DFT results

compound & case & method & remark & net reaction energy per atom removed [eV] \\
\hline
bare α-Al2O3(0001) & reaction Al* + 3 HCl(g) + PMe3(g) → Al vacancy holding 3 H + AlCl3(PMe3)(g) at a top Al atom (originally bonded to 3 O), 1.37 nm² cell & rev-vdW-DF2//r2SCAN+rVV10 & not checked against measurements & -2.73 \\
AlF3 in the amorphous phase & reaction Al* + 3 F* + 2 SiI4(g) → Al vacancy + AlFI2(g) + 2 SiFI3(g) at a top Al atom (originally bonded to 5 F), 1.39 nm² cell & HSE06-D3(BJ)//r2SCAN+rVV10 & r2SCAN+rVV10 missed its lab check on which materials etch; one site of one small amorphous model & 3.59 \\